DFT results

1. WTiMo2Te8 [Cm], neutral Te vacancy (site 3 of 4), 24-atom cell, from the pure elements: optB88-vdW (remark: doubtful: it includes the strain energy of another functional's geometry) formation energy 2.96 eV
2. tetragonal MgZnF4 [P-421m]: PBE theoretical widest gap near the Fermi level 4.651 eV, theoretical gap between filled and empty levels 4.651 eV
3. tetragonal CuSe [P4/nmm], neutral Se self-interstitial, 32-atom supercell: PBE+D3(BJ) largest shift of a host atom 2.178 Å
4. hexagonal Mo3InSe3 [P63/m], Cl atom occupying a Se lattice site, dopant: Cl, 16.7%: PBEsol theoretical gap between filled and empty levels 0.000 eV